Calculated properties

When bismuth-site vanadium in Ta3Bi7O18 (P1, No. 1) is calculated with the study of a defect in HSE06 (with r2SCAN's lattice and size correction), the depth of the defect donor level from the conduction band edge (HSE06 hybrid functional) is 1.68 eV, the HSE06 acceptor ionisation energy of the defect, measured from the top of the valence band is 2.74 eV and the depth of the deepest CTL from the closest band edge (HSE06 hybrid functional) is 1.73 eV.
We ran DFT-HSE06 on Ga2GeO5 (Pnnm) and found that its V/N is 12.3 A^3/atom.
When the (10-2) surface plane of Al2Te4O11 (P21/c, No. 14) (atoms: as cut, against: InP) is calculated with DFT-r2SCAN, the semi-local DFT ionization potential (IP) is 6.89 eV and the semi-local DFT electron affinity (EA) is 3.61 eV.
We ran DFT-HSE06 on BaMg2Ga2N4 (Cm) and found that its computed energy gap is 3.15 eV.